DFT results

Q: What does HSE06 give for a pair made of C incorporated on the N sublattice and C incorporated on the B sublattice (C(N)–C(B)) in hexagonal boron nitride (at the measured lattice, charge +1, spin 1/2, about C2v symmetry, nucleus: B with 3 N at 1.43 to 1.48 Å, 3.78 Å from the atom with the most spin, mean of 2 alike) (remark: in a test radical the isotropic part was over 25% off the all-electron value)?
A: The principal ¹¹B hyperfine coupling constant of smallest magnitude is -2.54 MHz, the boron-11 HFC principal value (second largest in magnitude) is -3.93 MHz, the principal ¹¹B hyperfine coupling constant with the largest absolute value is -4.89 MHz and the part of the ¹¹B hyperfine constant a_iso due to core-electron spin polarization is 0.66 MHz.